First-principles data

1. Sc5Al2 (R-3m): r2SCAN field gradient Vzz (Al) -0.05 ×10²¹ V/m², field gradient's asymmetry (Al) 0.00, quadrupole coupling size (Al) 0.183 MHz, highest NQR line (Al) 0.055 MHz
2. Pt2PdAl (Fmmm): r2SCAN field gradient Vzz (Pd) 5.00 ×10²¹ V/m², field gradient's asymmetry (Pd) 0.90, quadrupole coupling size (Pd) 79.8 MHz, highest NQR line (Pd) 21.5 MHz, field gradient Vzz (Al) -1.31 ×10²¹ V/m², field gradient's asymmetry (Al) 0.41